Calculated properties

1. Li4Nb3O12Te (P1): r2SCAN meta-GGA signed spin polarisation of the current (majority +, minority −) 0.00 %, lowest plasma frequency ωp along any direction 1.56 eV, largest principal plasma frequency 1.83 eV, bulk resistivity times mean free path, ρ0λ 50.0 10⁻¹⁶ Ω m², best-axis resistivity scaling figure of merit ρ0 × λ 46.7 10⁻¹⁶ Ω m², worst-axis ρλ product 53.7 10⁻¹⁶ Ω m²
2. GaIn3Rh4 (P4/mmm): r2SCAN+rVV10 signed spin polarisation of the current (majority +, minority −) 0.00 %, rms electron velocity at the Fermi level 7.20 10⁵ m/s, lowest plasma frequency ωp along any direction 4.80 eV, bulk resistivity times mean free path, ρ0λ 16.3 10⁻¹⁶ Ω m², best-axis resistivity scaling figure of merit ρ0 × λ 12.7 10⁻¹⁶ Ω m², worst-axis ρλ product 18.9 10⁻¹⁶ Ω m²